Computed values

AlAu2Y in Fm-3m
functional: DFT (PBEsol)
density of states within about 0.2 eV of the Fermi energy: 0.420 states/eV per atom
mean Fermi velocity ⟨vF⟩: 7.899 10⁵ m/s

Fr4ZnP2 in R-3m
functional: HSE06 hybrid DFT
volume: 45.7 Å³ per atom